## Si substituting for Al at the Σ7 (321)[-111] symmetric tilt grain boundary in CsCl-type RuAl, 3.0 solute atoms per nm²
PBEsol + Landauer transport results
remark: the same calculation in r2SCAN missed its lab check on pure metals' clean boundaries; may not be converged
change in specific resistance relative to the clean grain boundary: -0.060 fΩ m²
Sharvin-corrected specific resistance: 1.01 fΩ m²
average probability of electron reflection: 58.0 %
ballistic Landauer conductance per unit area: 0.5751 ×10¹⁵ S/m²

## interstitial O at the asymmetric 48.9° Σ51 (1 -4 0)/(-10 -2 7) grain boundary in bcc Mo, rank 1 among 121 sites, lowest MLIP energy first, solute density 0.81 nm⁻²
PBEsol + Landauer transport results
remark: the same calculation in r2SCAN missed its lab check on pure metals' clean boundaries
change in specific resistance relative to the clean grain boundary: 0.044 fΩ m²
Sharvin-corrected specific resistance: 1.03 fΩ m²
average electron reflection coefficient, incident from the (1 -4 0) grain: 57.3 %
average electron reflection coefficient, incident from the (-10 -2 7) grain: 55.2 %
ballistic Landauer conductance per unit area: 0.5482 ×10¹⁵ S/m²

## B at the (10-13)[1-210] symmetric tilt grain boundary in hcp Ru, interstitial, 2.25 solute atoms per nm²
PBEsol + Landauer transport results
remark: the same calculation in r2SCAN missed its lab check on pure metals' clean boundaries; may not be converged
change in specific resistance relative to the clean grain boundary: 0.031 fΩ m²
Sharvin-corrected specific resistance: 0.351 fΩ m²
average probability of electron reflection: 38.0 %
ballistic Landauer conductance per unit area: 1.083 ×10¹⁵ S/m²

## interstitial O at the θ-CuAl2 (112)[1-10] symmetric tilt grain boundary, GB solute coverage = 1.21 atoms nm⁻²
r²SCAN + Landauer transport results
remark: this method missed its lab check on pure metals' clean boundaries; may include another fault beside the boundary; a lower structure may exist; may not be converged
change in specific resistance relative to the clean grain boundary: 0.13 fΩ m²
Sharvin-corrected specific resistance: 0.718 fΩ m²
average probability of electron reflection: 41.7 %
ballistic Landauer conductance per unit area: 0.5806 ×10¹⁵ S/m²

## interstitial O at the (011) twin boundary in MnP-type NiSi, 1.51 solute atoms per nm²
LAK + Landauer transport results
remark: the same calculation in r2SCAN missed its lab check on pure metals' clean boundaries; may not be converged
change in specific resistance relative to the clean grain boundary: -0.14 fΩ m²
Sharvin-corrected specific resistance: 1.74 fΩ m²
average probability of electron reflection: 49.3 %
ballistic Landauer conductance per unit area: 0.2834 ×10¹⁵ S/m²

## silicon at a coherent Σ3 (111)[1-10] twin boundary in face-centered cubic rhodium, replacing Rh, 1.33 solute atoms per nm²
LAK + Landauer transport results
remark: the same calculation in r2SCAN missed its lab check on pure metals' clean boundaries; may not be converged
change in specific resistance relative to the clean grain boundary: 0.0886 fΩ m²
Sharvin-corrected specific resistance: 0.156 fΩ m²
average probability of electron reflection: 25.8 %
ballistic Landauer conductance per unit area: 1.659 ×10¹⁵ S/m²

## interstitial H at the Σ3 (112)[1-10] symmetric tilt grain boundary in fluorite CoSi2, GB solute coverage = 0.96 atoms nm⁻²
PBEsol + Landauer transport results
remark: the same calculation in r2SCAN missed its lab check on pure metals' clean boundaries; may not be converged
change in specific resistance relative to the clean grain boundary: -0.1 fΩ m²
Sharvin-corrected specific resistance: 1.51 fΩ m²
average probability of electron reflection: 55.2 %
ballistic Landauer conductance per unit area: 0.3661 ×10¹⁵ S/m²

## Cl at the Σ7 (111) twist grain boundary in fcc Cu, replacing Cu, 2.58 solute atoms per nm²
r²SCAN + Landauer transport results
remark: this method missed its lab check on pure metals' clean boundaries; the solute changed the boundary's structure; may not be converged
change in specific resistance relative to the clean grain boundary: 0.332 fΩ m²
Sharvin-corrected specific resistance: 0.436 fΩ m²
average probability of electron reflection: 32.7 %
ballistic Landauer conductance per unit area: 0.7498 ×10¹⁵ S/m²

## Cu substituting for Al at the Σ3 (112)[1-10] symmetric tilt grain boundary in CsCl-type NiAl, 4.98 solute atoms per nm²
LAK + Landauer transport results
remark: the same calculation in r2SCAN missed its lab check on pure metals' clean boundaries; may not be converged
change in specific resistance relative to the clean grain boundary: 0.131 fΩ m²
Sharvin-corrected specific resistance: 0.437 fΩ m²
average probability of electron reflection: 31.4 %
ballistic Landauer conductance per unit area: 0.7176 ×10¹⁵ S/m²

## C54 TiSi2 (101) twin boundary with C substituting for Si, solute loading 1.24 atoms nm⁻², a the shortest axis, c the longest
LAK + Landauer transport results
remark: the same calculation in r2SCAN missed its lab check on pure metals' clean boundaries; may not be converged
change in specific resistance relative to the clean grain boundary: 0.034 fΩ m²
Sharvin-corrected specific resistance: 0.998 fΩ m²
average probability of electron reflection: 39.2 %
ballistic Landauer conductance per unit area: 0.3931 ×10¹⁵ S/m²

## F solute at the Σ5 (310)[001] STGB in bcc W, interstitial, 1.26 solute atoms/nm²
LAK + Landauer transport results
remark: the same calculation in r2SCAN missed its lab check on pure metals' clean boundaries; may not be converged
change in specific resistance relative to the clean grain boundary: 0.1 fΩ m²
Sharvin-corrected specific resistance: 1.38 fΩ m²
average probability of electron reflection: 51.4 %
ballistic Landauer conductance per unit area: 0.3720 ×10¹⁵ S/m²

## substitutional Cu on the Si site at the (112)[1-10] symmetric tilt grain boundary of C11b MoSi2, GB solute coverage = 4.89 atoms nm⁻²
LAK + Landauer transport results
remark: the same calculation in r2SCAN missed its lab check on pure metals' clean boundaries; may not be converged; sensitive to the cell, as the crystal has few channels
change in specific resistance relative to the clean grain boundary: 6.3 fΩ m²
Sharvin-corrected specific resistance: 22.7 fΩ m²
average probability of electron reflection: 72.5 %
ballistic Landauer conductance per unit area: 0.03195 ×10¹⁵ S/m²

## Mn at the Σ11 (113) symmetric tilt boundary about [1-10] in fcc Ir, replacing Ir, 2.72 solute atoms per nm²
PBEsol + Landauer transport results
remark: the same calculation in r2SCAN missed its lab check on pure metals' clean boundaries; what a magnetic solute adds depends strongly on the functional; may not be converged
change in specific resistance relative to the clean grain boundary: 0.085 fΩ m²
Sharvin-corrected specific resistance: 0.364 fΩ m²
average probability of electron reflection: 42.7 %
ballistic Landauer conductance per unit area: 1.174 ×10¹⁵ S/m²

## Σ5 (310)[001] symmetric tilt grain boundary of Cu3Au-type Al3Sc with substitutional Sc on Al sites, GB solute coverage = 0.95 atoms nm⁻²
LAK + Landauer transport results
remark: the same calculation in r2SCAN missed its lab check on pure metals' clean boundaries; may not be converged
change in specific resistance relative to the clean grain boundary: 0.12 fΩ m²
Sharvin-corrected specific resistance: 1.93 fΩ m²
average probability of electron reflection: 52.7 %
ballistic Landauer conductance per unit area: 0.2731 ×10¹⁵ S/m²